Calculated properties

With r2SCAN+D3(BJ)-ATM, we obtain for KAuS₃ (C2/c, #15) a calculated energy band gap of 2.1 eV.
Calculations on the (0001) surface of Mg6Rh2Pd (P-3m1) (16.9 Å film) with DFT-LDA (remark: doubtful: it includes the strain energy of another functional's geometry) yield a γ_surf of 1.2 J m-2.
Calculations on a Ru atom occupying an In lattice site in B2 PdIn (1 in 16) with HSEsol yield an average DOS within approximately ±0.4 eV of the Fermi level of 0.304 states/eV per atom.
Calculations on a Sn atom occupying a Ti lattice site in Ti₃Zn₃N (Fd3̄m, #227) (1 in 12) with r2SCAN meta-GGA yield an average DOS within approximately ±0.4 eV of the Fermi level of 0.612 states/eV per atom.
Calculations on a Pt atom occupying a Si lattice site in β1-Ni₃Si (1 in 8) with AM05 (remark: doubtful: it includes the strain energy of another functional's geometry) yield a substitutional energy of 2.8 eV.
Calculations on a Hg atom occupying a Ga lattice site (site 1 of 3) in ordered In₀.₂₅Ga₀.₇₅As (Pm, #6) (1 in 12) with r2SCAN meta-GGA yield a lattice constant a of 6.758 Å, a b-axis lattice constant of 4.058 Å, a c of 7.115 Å, a mean distance between the dopant and its 4 nearest neighbours of 2.616 Å and a relative change in volume per atom of 1.122 %.
Calculations on the (100) facet of ZnTiO₃ (P1̄, #2) (9.9 Å film) with DFT-LDA yield a γ_surf of 0.6 J m-2.
Calculations on PdNiF₂ (R3̄m, #166) with r2SCAN meta-GGA (remark: doubtful: it includes the strain energy of another functional's geometry) yield a heat of formation of -1.2 eV atom⁻¹.
With HSE06 hybrid DFT, we obtain for a (11-20) film of FrLuSe2 (about 8 Å thick (on the ordered crystal's own axes), with Rb for the outermost Fr) a calculated energy band gap of 2.8 eV.
With HSE06 hybrid DFT, we obtain for Pt₄Ag₂Se₅S (Cm, #8) a hole effective mass (harmonic mean over directions) of 1.149 mₑ and an energy of mixing ΔE_mix (reference states: Pt₂AgSe₃ and Pt₂AgS₃, both in space group P3̄m1) of 2.930 meV/atom.
Calculations on HfTi3Al2 (P-3m1) with N12 yield an average DOS within approximately ±0.4 eV of the Fermi level of 1.046 states/eV per atom.
Calculations on the (112̄0) facet of YZrB₄ (P6/mmm, #191) (4.8 Å film) with DFT (PBEsol) yield an average DOS within approximately ±0.2 eV of the Fermi level of 0.336 states/eV per atom.